Simulation summary

| Crystal | Space group | System | Functional | Remark | Result |
|---|---|---|---|---|---|
| the reactant complex of the gas-phase protolysis Ga(CH3)F2 + HF → GaF3 + CH4 | - | singlet | r²SCAN-D4//ωB97X-D3(BJ) | not checked against measurements | enthalpy relative to the separated reactants at 298 K -53.5 kJ/mol |
| short-circuited Pt/BaTiO₃/Pt heterostructure (tetragonal P4mm film, all layers (001)-oriented) | - | 17 cation planes thick, ending in BaO, fcc Pt strained to fit the film, abrupt single-domain model, with Sr in place of all the outermost cations at its top interface | TASK on r²SCAN+rVV10 geometries | not checked against measurements | ferroelectric modulation of the two-interface mean electron barrier (P↑ minus P↓) -0.45 eV |
| gold (100) surface, bare before adsorption, with 23.8 × 10¹⁴ H atoms/cm² adsorbed | - | 1.34 nm² cell | RPBE//r²SCAN+rVV10 | a rebuilt layer, which a real surface needn't reach; r2SCAN+rVV10 missed its lab check on level shifts | Φ 4.78 eV; Φ(modified) − Φ(unmodified) -0.07 eV |
| interstitial H atom near the interface of a Si₃N₄ layer on Si(111) | - | 0.6 Å into the amorphous Si3N4 from interface 1, bonded to 1 N at charge +1, bonded to 1 Si at charge -1 | HISS | one site in one model; shallow levels aren't counted | q(E_F = E_VBM), Si 1 e; thermodynamically stable charge state for E_F at the Si CBM -1 e |
| β-Ga₂O₃ | C2/m | Fe-Li pair (FeGa–LiGa), charge +1, spin 3, on the Ga site with 4 O at a mean 1.84 Å and the Ga site with 6 O at a mean 2.00 Å, about C1 symmetry | DD-PBE0 on HSE06 geometries | - | summed spin population Σρ(Fe) 3.58 electrons; summed spin population Σρ(Ga) -0.01 electrons; summed spin population Σρ(Li) 0.00 electrons; summed spin population Σρ(O) 2.43 electrons |
| α-Al₂O₃ | - | C-Ge pair (CAl–GeAl), charge -1, spin 1/2, about C3 symmetry, nucleus: O with 3 Al at 1.84 to 1.93 Å and 1 Ge at 1.89 Å, 1.89 Å from the atom with the most spin, mean of 3 alike | PBEsol on HSE06 geometries | this charge is never the stable one | ¹⁷O A_iso -74.3 MHz; anisotropic part b of the ¹⁷O hyperfine interaction (A∥ = a_iso + 2b) -16.1 MHz; ¹⁷O quadrupole coupling constant 1.82 MHz; Voronoi atomic spin population ρ 0.098 electrons |
| fluorine-passivated wurtzite ZnO(101̄0) with 11.9 fluorine atoms per nm² | - | ligand transfer F* + BI3 → I* + BFI2, which hands I to a top Zn atom (originally bonded to 4 F and 1 O), 1.34 nm² cell | rev-vdW-DF2//r²SCAN+rVV10 | r2SCAN+rVV10 missed its lab check on barriers; a higher saddle may lie on the way; the product has a lower form; the surface is metastable, as it has a lower form | overall barrier including desorption (largest rise from any state to a later one) 0.59 eV |
| GaSb (gallium antimonide) | - | Be-Ga pair (BeGa–GaSb), charge -1, C3v symmetry, local vibrational mode: the highest of 2 found about its light atoms, 2-fold degenerate | r²SCAN | - | harmonic frequency 507 cm-1; harmonic wavenumber for a supercell of 64 lattice sites with single-k-point sampling 501 cm-1 |
| (V_O + H) near the interface of amorphous SiO₂ with overlying monoclinic HfO₂(001) | - | 1.5 Å into the monoclinic HfO2 from interface 1 | TASK | one site in one model; a metastable level in HSE06; the defect moves or rebonds away from this site; includes a wider rearrangement of the stack; the same calculation in HSE06 missed its lab check | 0/-1 transition energy with respect to the valence-band top of monoclinic HfO₂ 3.98 eV |
| amorphous hydrogenated silicon with 10 at.% hydrogen content (simulated as H₁₂Si₁₀₈) | - | reaction Si-H + HBr → Si-Br + H2 of one molecule with one Si-H bond, at one 1.5 Å bond picked for a low product, with the attacked Si bonded to 1 H and 3 Si, and the leaving H to 1 Si, with the molecule beside it, before it reacts | r²SCAN+rVV10 | a learned potential made the glass | atoms-in-molecules (AIM) charge on the Si undergoing attack 0.74 e; Bader effective charge of the departing H atom -0.63 e; partial charge (Bader) on the molecule's Br -0.19 e; net Bader charge on the transferring H 0.12 e |
| bare Ni(111) | - | ordered monolayer of the amine C10H6F17N (R-NH2 → RNH2*, R = 1H,1H,2H,2H-perfluorodecyl), 3.21 molecules per nm², 1 per cell | rev-vdW-DF2 | this kind of calculation missed its lab check | coating thickness t (highest atom of the surface before coating to highest atom of the monolayer, H ignored) 12.2 Å |
| α-cristobalite SiO2(101) with 4.9 single silanols per nm² | - | Ni atom (in a molecule with no bond to the surface; bonded to 4 O) of intact adsorbed Ni(acac)2, coverage 0.61 per nm² | r²SCAN ΔSCF on r²SCAN+rVV10 geometries | not checked against measurements; less sure for a transition metal in a compound | core-level Ni 2p3/2 binding-energy shift (relative to Ni bonded to 4 O in gaseous Ni(acac)2) 0.77 eV; initial-state part of the Ni 2p3/2 shift (relative to Ni bonded to 4 O in gaseous Ni(acac)2) 1.23 eV; final-state (screening) part of the Ni 2p3/2 shift (relative to Ni bonded to 4 O in gaseous Ni(acac)2) -0.46 eV |